DFT results

r²SCAN predicts that an In atom (bonded to 6 O; to 5 O without the defect; 3.64 Å from the defect) at interstitial H (charge -1; as H on metal; nearest metals In at 1.8 Å, In at 2.2 Å, In at 2.8 Å, Ga at 3.6 Å and In at 3.6 Å) in amorphous indium gallium zinc oxide with an atomic ratio of In:Ga:Zn = 3:1:1 (remark: not checked against measurements; a learned potential made the glass; the structure isn't a minimum in HSE06; usually not the lowest form at this charge; includes a lasting rearrangement of the glass; without the cell's charged background, about 0.2 eV higher per unit of positive charge; with the core hole its sign may differ) has an initial-state In 1s binding-energy shift (relative to its element's mean in the defect-free film) of -0.22 eV and an initial-state In 1s binding-energy shift (relative to the same atom without the defect) of -0.12 eV.

B3LYP-D4/C-PCM with no outer waters predicts that [VF4(OH)(H2O)]⁻(aq) (octahedral, doublet) has a shortest bond length from V to F of 1.810 Å, a longest bond length from V to F of 1.872 Å, a bond length from V to hydroxide of 1.816 Å and a bond length from V to water of 2.252 Å.

PBE0-D3(BJ) on r2SCAN+rVV10 geometries predicts that one H2 molecule in amorphous GeSe2 network (at one cell's bottleneck, in a ring of 11 Ge and 11 Se atoms, centred 2.54 Å from the nearest atom of the undisturbed glass, closest contact H to Se 2.60 Å) (remark: not checked against measurements; a learned potential made the glass) has a barrier to permeation (highest point of the easiest path through the glass, relative to the free gas) of 0.14 eV and a barrier to diffusion (highest point of the easiest path through the glass, relative to the lowest site) of 0.28 eV.

r2SCAN on HSE06 geometries predicts that Al on the Si site adjacent to Sn on the Si site in alpha-quartz silica (P3_221) (charge 0, spin 1/2, about C1 symmetry, nucleus: Si with 4 O at 1.59 to 1.62 Å, 3.34 Å from the atom with the most spin) (remark: HSE06, which gave the structure, may spread the hole too far; the isotropic part lacks core polarization) has an isotropic ²⁹Si hyperfine coupling a of 2.64 MHz and an axial ²⁹Si hyperfine coupling b (A∥ = a + 2b) of -0.36 MHz.